{"compound": "gaseous TiCpH2", "system": "name: (cyclopentadienyl)dihydridotitanium", "method": "G0W0@ωB97X-D3(BJ)//ωB97X-D3(BJ)", "remark": "not checked against measurements", "binding energy of occupied level 7, counted from the highest, with levels of like energy grouped [eV]": 10.3, "binding energy of occupied level 8, counted from the highest, with levels of like energy grouped [eV]": 13.7, "binding energy of occupied level 9, counted from the highest, with levels of like energy grouped [eV]": 13.9, "binding energy of occupied level 10, counted from the highest, with levels of like energy grouped [eV]": 14.3, "binding energy of occupied level 11, counted from the highest, with levels of like energy grouped [eV]": 18.0, "binding energy of occupied level 12, counted from the highest, with levels of like energy grouped [eV]": 18.5}
{"compound": "adsorbed OCCHCO on Rh(100)", "method": "RPBE//rev-vdW-DF2", "remark": "the same calculation in rev-vdW-DF2 missed its lab check", "reaction energy to form it from the gases H2O, CH4 and H2 [eV]": 5.27}
{"compound": "O1 Zn1", "system": "Pb_Zn, spin state with total moment 1 μB for defect charge +1 and 0 μB for defect charge 0", "method": "HSE06 hybrid DFT", "remark": "such values missed their lab check", "energy released on relaxing charge state +1 from the equilibrium geometry of charge state 0 to its own [eV]": 0.77, "Huang–Rhys S of the final charge state +1 after a vertical transition at the geometry of charge state 0": 18, "effective vibrational quantum ħΩ at charge +1 along the generalized coordinate Q between charge states +1 and 0 [meV]": 38, "energy released on relaxing charge state 0 from the equilibrium geometry of charge state +1 to its own [eV]": 0.72, "Huang–Rhys S of the final charge state 0 after a vertical transition at the geometry of charge state +1": 18, "effective vibrational quantum ħΩ at charge 0 along the generalized coordinate Q between charge states +1 and 0 [meV]": 35}
{"compound": "Si(100)-(2×1) with one OH and one H coadsorbed on each dimer in a non-alternating arrangement along the row", "system": "Nb atom (bonded to 5 Cl, and to O of the surface) of intact adsorbed NbCl5, adsorption density 0.85 nm⁻²", "method": "r2SCAN ΔSCF on r2SCAN+rVV10 geometries", "remark": "its lab check passed, but had no case like this; the surface is metastable, as it has a lower form; its calibration, in a metal, may not carry over; less sure, as electrons probably drifted into a level that the hole pulls down; less sure for a transition metal in a compound", "EB(Nb 3d5/2) (adsorbate-free surface E_vac = 0, calibrated to one experimental line) [eV]": 211.30}
{"compound": "aqueous conversion of [MoO2(C2HO4)2(H2O)] (distorted octahedral, singlet, ligand bound by 3 carboxyl O, protonated at carboxyl O ×2) to [MoO2(C2HO4)2(H2O)2] (octahedral, singlet, ligand bound by 2 carboxyl O, protonated at carboxyl O ×2)", "system": "balanced by liquid water; ligand, in any protonation state: oxalate", "method": "ωB97M-V/SMD//B3LYP-D4 with no outer waters", "remark": "not checked against measurements", "standard free energy change ΔG° at 25 °C [kJ mol⁻¹]": 15.0}
{"compound": "zinc-blende SiGe", "system": "Fe_Si, an ordered alloy, charge -2, spin 2, about Td symmetry, nucleus: Fe with 4 Ge at 2.43 Å, part of the defect and with the most spin", "method": "HSE06 hybrid DFT", "remark": "transition-metal guests' couplings missed their lab check; the orbital term is left out, and may be large", "⁵⁷Fe isotropic HFC constant [MHz]": -7.79, "anisotropic ⁵⁷Fe hyperfine coupling constant b (A∥ = a + 2b) [MHz]": 0.00}
{"compound": "α-cristobalite SiO2(101) with 4.9 single silanols per nm²", "system": "N atom (in C8H17FeN2; bonded to 2 C and Fe; accepting an H bond from O; one of 2 alike) of the adsorbed product of the step O-H* + Fe(iPr-amd)2 → O-Fe(iPr-amd)* + HiPr-amd (iPr-amd = N,N'-diisopropylacetamidinato), coverage 0.61 per nm²", "method": "r2SCAN ΔSCF on r2SCAN+rVV10 geometries", "remark": "its lab check passed, but had no case like this; the product may have lower forms; less sure, as electrons probably drifted into a level that the hole pulls down", "EB(N 1s) (adsorbate-free surface E_vac = 0, calibrated to one experimental line) [eV]": 403.14}
{"compound": "gas-phase dissociative ionization e⁻ + SbH2(OtBu) → SbH(OtBu) + H⁺ + 2 e⁻", "method": "r2SCAN-D4//ωB97X-D3(BJ)", "remark": "not checked against measurements", "thermochemical onset at 0 K [eV]": 16.21}
{"compound": "the reaction Co(CO)3(NO)* → Co(CO)2(NO)* + CO* on Si-terminated CoSi2(111) precovered with 8.1 Cl per nm²", "system": "1.12 nm² cell", "method": "RPBE//rev-vdW-DF2", "remark": "the surface itself rearranges", "apparent activation energy relative to the gas-phase reactant [eV]": 1.82}
{"compound": "m-ZrO2", "system": "Os_Zr, charge 0, spin 1, about C1 symmetry, nucleus: Zr with 7 O at 2.04 to 2.31 Å, 3.41 Å from the atom with the most spin", "method": "PBEsol on HSE06 geometries", "remark": "not checked against measurements", "quadrupolar coupling constant of ⁹¹Zr [MHz]": -26.7}
{"compound": "gaseous W(CH3)Br4", "method": "ωB97X-D3(BJ)", "electric dipole moment [D]": 1.63}
{"compound": "amorphous oxide with a metal composition of In:Ga:Zn = 2:3:1", "system": "O atom (bonded to 3 In; 3.58 Å from the defect) at an O vacancy holding one H (charge -1; as H on metal; the missing O was bonded to 2 In and 1 Ga; nearest metals In at 1.6 Å, Ga at 2.4 Å, In at 2.4 Å, Ga at 2.8 Å and Zn at 3.1 Å)", "method": "HSE06 on r2SCAN geometries", "remark": "such values missed their lab check; a learned potential made the glass; metals trap two of the electrons, and in HSE06 such forms are almost never as stable as charge +1", "electric quadrupole coupling constant C_Q of the O-17 nucleus [MHz]": 6.02}
{"compound": "clean Si(001)-2×1, strained by +3.0% in its plane", "system": "neutral Sb atom on Si's site, 2.51 nm² cell", "method": "HSE06-D3(BJ)//r2SCAN+rVV10", "remark": "r2SCAN+rVV10 missed its lab check; a bare dimer is flat rather than buckled in some state; a structure isn't fully relaxed; its electronic state is in doubt; on this stretched face a flat dimer may be lower; the reference has a trapped carrier, so it depends on that one's depth", "energy of the atom in the outermost layer relative to the ninth layer [eV]": -1.33, "E_seg(9→3), site below a dimer row, negative = favourable [eV]": 0.00}
{"compound": "W", "space_group": "Im-3m", "system": "free-standing 1.12 nm thick (110) film, 5 atomic layers, with 7 H atoms/nm² adsorbed in an ordered layer on the top face", "method": "r2SCAN meta-GGA", "DOS at EF per conductor atom [states/(eV atom)]": 0.679}
{"compound": "short-circuited RuAl(110)/Hf0.5Zr0.5O2(001)/RuAl(110) capacitor with a ferroelectric Pca2_1 film", "system": "8 cation planes thick, ordered alloy, CsCl-type RuAl strained to fit the film, abrupt single-domain model, polarization counted from cubic fluorite, with 1/2 O removed and 1/2 F added for each outermost cation at its top interface", "method": "LDA on r2SCAN+rVV10 geometries", "remark": "not checked against measurements", "ΔΦBn (mean of top and bottom interfaces, up minus down polarization) [eV]": 0.33, "energy difference between the two polarisation directions (upward minus downward) [J/m^2]": -0.22}
{"compound": "initially bare α-Al2O3(1-102), after replacing 4.1 O per nm² by S", "system": "reaction O(surface) + H2S(g) → S(surface) + H2O(g), 1.22 nm^2 surface supercell", "method": "rev-vdW-DF2//r2SCAN+rVV10", "remark": "not checked against measurements", "mean energy change of the reaction on going from zero to this coverage [eV]": 0.66, "mean energy of reaction for raising the coverage from 1.6 per nm² to this value [eV]": 0.69}